Computed values

## interface between crystalline Au3Ni and amorphous HfO2, interfacial oxygen 4.5 nm⁻²
r2SCAN results
remark: a learned potential made the glass
vacuum work function of the electrode cleaved from the insulator: 6.510 eV
unrelaxed W_ad: 2.738 J/m^2